{"formula": "Sr2LaGa11O20", "sg": "Cm, #8", "xc": "r2SCAN+rVV10 for the defects, against the other code's G0W0 band edges", "n-type pinning energy below the G0W0 conduction band minimum [eV]": 1.11}
{"formula": "C6O3N6", "sg": "P63/m", "xc": "r2SCAN+rVV10 for the defects, against the other code's G0W0 band edges", "n-type pinning energy below the G0W0 conduction band minimum [eV]": 2.58}